Calculated properties

Within transition-state theory on ωB97M-V//r2SCAN+rVV10 with a CCSD(T) cluster correction, the etch step (*O)SiF3 + HCl(g) + H2O(g) → *OH + H2O(g) + SiClF3(g) (HCl breaking the last Si-O back bond, with H2O as the proton's relay; once the site has reacted with 2 HF) on amorphous SiO<sub>2</sub> surface with an OH density of 4.1 nm⁻² (at a site where one Si atom starts bonded to F at 1.56, F at 1.57, F at 1.57, O at 1.60 Å, 1.45 nm² cell) (remark: r2SCAN+rVV10 missed its lab check on barriers; one patch of a glass that a learned potential made; one site of one small amorphous model; the products lie above the transition state; the surface is metastable, as it has a lower form) is found to have a log10 k<sub>ads</sub>→TS (s⁻¹) at 25 °C, adsorbed state as reactant of -6.8, a log10 k<sub>ads</sub>→TS (s⁻¹) at 250 °C, adsorbed state as reactant of 1.2 and a log10 k<sub>ads</sub>→TS (s⁻¹) at 600 °C, adsorbed state as reactant of 5.4.